bare a-InGaZnO4, surface Zn atom (bonded to 3 O, and to N of the adsorbate; 1.6 Å below the adsorbate-free surface's top heavy atom) beside reacted SiH3(NMe2) (split into C2H8NSi (on O and Zn) and H (on Ga)), coverage 0.86 per nm²
functional: HSE06 ΔSCF on r2SCAN+rVV10 geometries
remark: its lab check passed, but had no case like this; one small patch, and a learned potential made the glass; other products may be lower
Zn 2p3/2 binding energy shift relative to the substrate peak: 0.12 eV